Calculated properties

Task: estimate the optB88-vdW//rev-vdW-DF2 result for an adlayer of acac on Ru(10-11) (1.59 nm² cell, acac: acetylacetonate) (remark: not checked against measurements; a forced packing, past saturation).
Answer: coverage-dependent average formation energy per adsorbate, θ = 4.4 nm⁻², relative to CH₄, H₂O and H₂ in the gas phase 4.34 eV

Q: What does RPBE//rev-vdW-DF2 give for NH₂ adsorbed on Ni-terminated δ-Ni₂Si(100) (axes b < a < c) (1.05 nm² cell) (remark: not checked against measurements; the surface itself rearranges; may be far too high, as forms that rebuild the surface were set aside)?
A: The adsorbate formation energy averaged over the layer, 13.4 nm⁻², with chemical potentials set by NH₃(g) and H₂(g) is 0.57 eV.

Task: estimate the RPBE//rev-vdW-DF2 result for an adlayer of atomic Si on Si/Ti-terminated Ti5Si3(0001) (1.44 nm² cell) (remark: not checked against measurements; lies above a mixture of thinner and denser layers in rev-vdW-DF2; its magnetic state may differ from rev-vdW-DF2's).
Answer: adsorbate formation energy averaged over the layer, 14.6 nm⁻², with chemical potentials set by SiH₄(g) and H₂(g) -0.08 eV

Q: What does RPBE//rev-vdW-DF2 give for CH₃C adsorbed on Mo(321) (1.11 nm² cell)?
A: The adsorbate formation energy averaged over the layer, 9.9 nm⁻², with chemical potentials set by CH₄(g) and H₂(g) is 2.25 eV and the adsorbate formation energy averaged over the layer, 10.8 nm⁻², with chemical potentials set by CH₄(g) and H₂(g) is 2.46 eV.

Task: estimate the r²SCAN+rVV10//rev-vdW-DF2 result for an adlayer of TiCp on Al-terminated γ-TiAl(110) (1.37 nm² cell) (remark: not checked against measurements; at best metastable in rev-vdW-DF2; a forced packing, past saturation; the slab's lower magnetic state isn't used).
Answer: mean formation energy per adsorbate at 5.8 per nm², against Ti(s), CH₄(g) and H₂(g) 5.87 eV

Task: estimate the optB88-vdW//rev-vdW-DF2 result for an adlayer of RhCp on Rh(211) (1.78 nm² cell) (remark: not checked against measurements).
Answer: mean formation energy per adsorbate at 0.6 per nm², against Rh(s), CH₄(g) and H₂(g) 4.10 eV, mean formation energy per adsorbate at 1.1 per nm², against Rh(s), CH₄(g) and H₂(g) 4.00 eV, mean formation energy per adsorbate at 1.7 per nm², against Rh(s), CH₄(g) and H₂(g) 4.15 eV, mean formation energy per adsorbate at 2.2 per nm², against Rh(s), CH₄(g) and H₂(g) 4.17 eV, mean formation energy per adsorbate at 2.8 per nm², against Rh(s), CH₄(g) and H₂(g) 4.25 eV and mean formation energy per adsorbate at 3.4 per nm², against Rh(s), CH₄(g) and H₂(g) 4.39 eV

Q: What does rev-vdW-DF2 give for CH₃O adsorbed on Co(0001) (0.85 nm² cell) (remark: not checked against measurements; a forced packing, past saturation)?
A: The coverage-dependent average formation energy per adsorbate, θ = 11.8 nm⁻², relative to CH₄, H₂O and H₂ in the gas phase is 1.26 eV.

Q: What does rev-vdW-DF2 give for atomic nitrogen adsorbed as a layer on Ir(211) (1.09 nm² cell) (remark: the surface itself rearranges)?
A: The ΔEf per adsorbate at 11.0 nm^-2 vs. N₂(g), mean is 0.22 eV, the ΔEf per adsorbate at 13.7 nm^-2 vs. N₂(g), mean is 0.51 eV, the ΔEf per adsorbate at 16.4 nm^-2 vs. N₂(g), mean is 0.75 eV and the ΔEf per adsorbate at 17.4 nm^-2 vs. N₂(g), mean is 0.81 eV.

Task: estimate the RPBE//rev-vdW-DF2 result for EtCp/NiSi(111) (Ni/Si-terminated) (1.16 nm² cell) (remark: not checked against measurements; a forced packing, past saturation).
Answer: adsorbate formation energy averaged over the layer, 5.2 nm⁻², with chemical potentials set by CH₄(g) and H₂(g) 9.23 eV

Task: estimate the RPBE//rev-vdW-DF2 result for an adlayer of MoCp on Si-terminated hexagonal MoSi2(10-11) (1.78 nm² cell) (remark: not checked against measurements; the surface itself rearranges).
Answer: mean formation energy per adsorbate at 3.4 per nm², against Mo(s), CH₄(g) and H₂(g) 6.03 eV and mean formation energy per adsorbate at 4.5 per nm², against Mo(s), CH₄(g) and H₂(g) 6.88 eV

Q: What does RPBE//rev-vdW-DF2 give for SiF adsorbed on W(110) (1.14 nm² cell) (remark: the program warned about an electronic state)?
A: The coverage-dependent average formation energy per adsorbate, θ = 13.2 nm⁻², relative to HF, SiH₄ and H₂ in the gas phase is -1.56 eV.

Task: estimate the optB88-vdW//rev-vdW-DF2 result for CH₃CH(CH₂)CH₃ adlayer on the Al/Ni-terminated NiAl(110) surface (0.94 nm² cell) (remark: not checked against measurements; the surface itself rearranges; a forced packing, past saturation).
Answer: adsorbate formation energy averaged over the layer, 6.4 nm⁻², with chemical potentials set by CH₄(g) and H₂(g) 3.32 eV

Task: estimate the optB88-vdW//rev-vdW-DF2 result for an overlayer of SiF on Si-terminated TaSi₂(10-12) (1.53 nm² cell) (remark: not checked against measurements).
Answer: coverage-dependent average formation energy per adsorbate, θ = 0.7 nm⁻², relative to HF, SiH₄ and H₂ in the gas phase -1.67 eV, coverage-dependent average formation energy per adsorbate, θ = 2.0 nm⁻², relative to HF, SiH₄ and H₂ in the gas phase -1.71 eV, coverage-dependent average formation energy per adsorbate, θ = 3.9 nm⁻², relative to HF, SiH₄ and H₂ in the gas phase -1.68 eV, coverage-dependent average formation energy per adsorbate, θ = 7.9 nm⁻², relative to HF, SiH₄ and H₂ in the gas phase -1.51 eV and coverage-dependent average formation energy per adsorbate, θ = 9.8 nm⁻², relative to HF, SiH₄ and H₂ in the gas phase -1.34 eV

Q: What does RPBE//rev-vdW-DF2 give for the Si-terminated IrSi(011) surface with adsorbed O atoms (lattice axes b < a < c) (1.57 nm² cell) (remark: not checked against measurements; the surface itself rearranges; may be far too high, as forms that rebuild the surface were set aside)?
A: The ΔEf per adsorbate at 14.0 nm^-2 vs. O₂(g), mean is -1.88 eV and the ΔEf per adsorbate at 14.6 nm^-2 vs. O₂(g), mean is -1.77 eV.

Task: estimate the RPBE//rev-vdW-DF2 result for an adlayer of Me-amd on Al-terminated RuAl(100) (1.61 nm² cell, Me-amd: N,N'-dimethylacetamidinate) (remark: not checked against measurements).
Answer: coverage-dependent average formation energy per adsorbate, θ = 0.6 nm⁻², relative to CH₄, NH₃ and H₂ in the gas phase 3.81 eV, coverage-dependent average formation energy per adsorbate, θ = 1.2 nm⁻², relative to CH₄, NH₃ and H₂ in the gas phase 3.92 eV, coverage-dependent average formation energy per adsorbate, θ = 1.9 nm⁻², relative to CH₄, NH₃ and H₂ in the gas phase 3.93 eV, coverage-dependent average formation energy per adsorbate, θ = 2.5 nm⁻², relative to CH₄, NH₃ and H₂ in the gas phase 3.98 eV, coverage-dependent average formation energy per adsorbate, θ = 3.1 nm⁻², relative to CH₄, NH₃ and H₂ in the gas phase 4.31 eV and coverage-dependent average formation energy per adsorbate, θ = 3.7 nm⁻², relative to CH₄, NH₃ and H₂ in the gas phase 4.76 eV

Task: estimate the RPBE//rev-vdW-DF2 result for an adlayer of WCp on Si-terminated tetragonal WSi2(112) (1.66 nm² cell) (remark: not checked against measurements).
Answer: mean formation energy per adsorbate at 4.2 per nm², against W(s), CH₄(g) and H₂(g) 6.52 eV

Q: What does RPBE//rev-vdW-DF2 give for the CHC adlayer on the Si-terminated TiSi(210) surface (b < c < a) (0.97 nm² cell) (remark: not checked against measurements; the surface itself rearranges; at best metastable in rev-vdW-DF2)?
A: The adsorbate formation energy averaged over the layer, 10.3 nm⁻², with chemical potentials set by CH₄(g) and H₂(g) is 4.30 eV.

Task: estimate the optB88-vdW//rev-vdW-DF2 result for an adlayer of OH on silicon-terminated RhSi (011) of MnP prototype (lattice constants b < a < c) (1.58 nm² cell) (remark: not checked against measurements).
Answer: adsorbate formation energy averaged over the layer, 0.6 nm⁻², with chemical potentials set by H₂O(g) and H₂(g) -1.30 eV, adsorbate formation energy averaged over the layer, 2.5 nm⁻², with chemical potentials set by H₂O(g) and H₂(g) -1.32 eV and adsorbate formation energy averaged over the layer, 5.1 nm⁻², with chemical potentials set by H₂O(g) and H₂(g) -1.33 eV

Q: What does rev-vdW-DF2 give for an overlayer of SiF on Si-terminated Mo₃Si(110) (1.35 nm² cell) (remark: not checked against measurements; at best metastable in rev-vdW-DF2; a forced packing, past saturation)?
A: The coverage-dependent average formation energy per adsorbate, θ = 14.0 nm⁻², relative to HF, SiH₄ and H₂ in the gas phase is -1.04 eV.

Q: What does r²SCAN+rVV10//rev-vdW-DF2 give for an overlayer of NH₂ on Si-terminated NbSi₂(10-12) (1.53 nm² cell) (remark: not checked against measurements; the surface itself rearranges)?
A: The adsorbate formation energy averaged over the layer, 7.8 nm⁻², with chemical potentials set by NH₃(g) and H₂(g) is -0.85 eV, the adsorbate formation energy averaged over the layer, 9.8 nm⁻², with chemical potentials set by NH₃(g) and H₂(g) is -0.72 eV, the adsorbate formation energy averaged over the layer, 11.7 nm⁻², with chemical potentials set by NH₃(g) and H₂(g) is -0.57 eV and the adsorbate formation energy averaged over the layer, 13.7 nm⁻², with chemical potentials set by NH₃(g) and H₂(g) is -0.45 eV.

Task: estimate the r²SCAN+rVV10//rev-vdW-DF2 result for an overlayer of NH₂ on Al-terminated Al₃Ta(110) (1.4 nm² cell) (remark: not checked against measurements).
Answer: adsorbate formation energy averaged over the layer, 0.7 nm⁻², with chemical potentials set by NH₃(g) and H₂(g) -1.26 eV, adsorbate formation energy averaged over the layer, 2.9 nm⁻², with chemical potentials set by NH₃(g) and H₂(g) -1.15 eV, adsorbate formation energy averaged over the layer, 4.3 nm⁻², with chemical potentials set by NH₃(g) and H₂(g) -1.08 eV, adsorbate formation energy averaged over the layer, 5.7 nm⁻², with chemical potentials set by NH₃(g) and H₂(g) -0.99 eV and adsorbate formation energy averaged over the layer, 7.2 nm⁻², with chemical potentials set by NH₃(g) and H₂(g) -0.92 eV

Task: estimate the RPBE//rev-vdW-DF2 result for an adlayer of atomic N on Si-terminated C54-TiSi2(111) (1.36 nm² cell) (remark: not checked against measurements; the surface itself rearranges; at best metastable in rev-vdW-DF2; lies above a mixture of thinner and denser layers in rev-vdW-DF2).
Answer: ΔEf per adsorbate at 11.0 nm^-2 vs. N₂(g), mean -0.63 eV

Task: estimate the optB88-vdW//rev-vdW-DF2 result for a layer of NH adsorbates on the mixed Sc–Si termination of ScSi(010) (axis convention c < a < b) (1.16 nm² cell) (remark: not checked against measurements; the surface itself rearranges; lies above a mixture of thinner and denser layers in rev-vdW-DF2).
Answer: adsorbate formation energy averaged over the layer, 5.2 nm⁻², with chemical potentials set by NH₃(g) and H₂(g) -0.72 eV

Task: estimate the r²SCAN+rVV10//rev-vdW-DF2 result for F adatom overlayer on Al/Co-terminated CoAl(110) (0.91 nm² cell) (remark: not checked against measurements; the surface itself rearranges; at best metastable in rev-vdW-DF2; the energy of spin polarization is rev-vdW-DF2's; the slab's lower magnetic state isn't used).
Answer: ΔEf per adsorbate at 15.4 nm^-2 vs. F₂(g), mean -3.83 eV